{"compound": "CH3I/Pt(111) adsorption system", "method": "optB88-vdW//rev-vdW-DF2", "remark": "the same calculation in rev-vdW-DF2 missed its lab check on binding energies", "harmonic Gibbs free energy of adsorption at 10 Pa and 200 °C [eV]": 0.07, "harmonic Gibbs free energy of adsorption at 10 Pa and 300 °C [eV]": 0.29, "harmonic Gibbs free energy of adsorption at 10 Pa and 400 °C [eV]": 0.52}
{"compound": "Al(CH3CH(CH2)CH3)2(iPr-amd) adsorbed on Al-terminated Ni2Al3(10-11)", "system": "iPr-amd: N,N'-diisopropylacetamidinate", "method": "optB88-vdW//rev-vdW-DF2", "remark": "the same calculation in rev-vdW-DF2 missed its lab check on binding energies; some starts fell apart, so it may be short-lived", "harmonic Gibbs free energy of adsorption at 10 Pa and 200 °C [eV]": -0.09, "harmonic Gibbs free energy of adsorption at 10 Pa and 300 °C [eV]": 0.28, "harmonic Gibbs free energy of adsorption at 10 Pa and 400 °C [eV]": 0.64}
{"compound": "Al(CH3)2Cp adsorbed on Al/Ru-terminated RuAl(110)", "method": "optB88-vdW//rev-vdW-DF2", "remark": "the same calculation in rev-vdW-DF2 missed its lab check on binding energies; an adsorbate's ring lies on the surface, and has nearly left its metal; some starts fell apart, so it may be short-lived", "harmonic Gibbs free energy of adsorption at 10 Pa and 200 °C [eV]": -1.27, "harmonic Gibbs free energy of adsorption at 10 Pa and 300 °C [eV]": -0.93, "harmonic Gibbs free energy of adsorption at 10 Pa and 400 °C [eV]": -0.60}
{"compound": "SiF3CH3 adsorbate on the Si-terminated (021) surface of ZrSi2 (axis setting c < a < b)", "method": "optB88-vdW//rev-vdW-DF2", "remark": "the same calculation in rev-vdW-DF2 missed its lab check on binding energies", "harmonic Gibbs free energy of adsorption at 10 Pa and 200 °C [eV]": 0.76, "harmonic Gibbs free energy of adsorption at 10 Pa and 300 °C [eV]": 0.98, "harmonic Gibbs free energy of adsorption at 10 Pa and 400 °C [eV]": 1.20}